crystal; case; functional; remark; shortest bond length between an Ru atom of the adsorbate and an Ta atom of the surface [angstrom]
Ru(EtCp)2 adsorbed on bare θ-TaN(0001), ending in Ta; non-dissociative adsorption, θ = 1.12 nm⁻²; vdW-DF2; "partly dissociated, with a bond stretched by over 18%; the surface is metastable, as it has a lower form; at best metastable, as a reacted form is lower in r2SCAN+rVV10"; 2.59